Calculated properties

TiNbMo2 [Pm] by r²SCAN -> D(E) averaged from about 0.2 eV below to about 0.2 eV above EF 0.993 states/eV per atom, average Fermi velocity 4.139 10⁵ m/s, intraband plasma frequency ωp (isotropic average) 6.273 eV, directionally averaged resistivity–mean free path product 6.693 10⁻¹⁶ Ω m²
PtAs2 [C2/c] by r²SCAN -> electron band mass 0.18 m_0
Y6Cu2AlIn3 [I4mm, No. 107] by HSE -> D(E) averaged from about 0.4 eV below to about 0.4 eV above EF 0.481 states/eV per atom
TiMoSi2 [Pmn2_1, No. 31] by rSCAN (remark: doubtful: the average over energy may be far from the value at the Fermi level itself, and can even change the other way) -> D(E) averaged from about 0.2 eV below to about 0.2 eV above EF 0.478 states/eV per atom
Y2HfP3 [I4/mmm] by vdW-DF2 -> volume 22.2 Å^3/atom
O [P4_2/mnm, No. 136], under 1.5 GPa by HISS -> theoretical VBM–CBM gap 4.72 eV
Ba2SiO4 [P2_1/m, No. 11] by DD-PBE0 -> theoretical VBM–CBM gap 7.48 eV
W4GeSi7 [Pmm2] by LDA -> volume 13.4 Å^3/atom
Zr2Bi [I4/mmm] by HSE -> softest optical mode frequency at q = 0 (negative if unstable) 51.79 cm^-1
Zr2Nb2Zn [I4/mmm] by r²SCAN -> phonon contribution to the basal-plane electrical resistivity at 300 K 37.53 μΩ cm, e-ph resistivity at 300 K (I ∥ c) 102.1 μΩ cm, electron-phonon coupling constant λ 0.996, 300 K electron mean free path 2.161 nm
CuPt3Al8 [Pm-3m] by HSE -> theoretical VBM–CBM gap 0.00 eV
CaCu5 [F-43m, No. 216] by r²SCAN -> D(E) averaged from about 0.2 eV below to about 0.2 eV above EF 0.493 states/eV per atom, intraband plasma frequency ωp (isotropic average) 5.093 eV
Mg3AsCl3 [Pm-3m, No. 221] by HSE -> theoretical minimum direct band gap 3.127 eV
TaVNi6 [Cmmm, No. 65] by MN15-L -> theoretical VBM–CBM gap 0.00 eV
W2NiAl3 [R-3m, No. 166] by GGA-PBEsol (remark: without LO-TO splitting) -> maximum zone-center phonon frequency (no LO-TO splitting) 602 cm^-1
HfWSi [Pnma] by r²SCAN -> D(E) averaged from about 0.4 eV below to about 0.4 eV above EF 0.373 states/eV per atom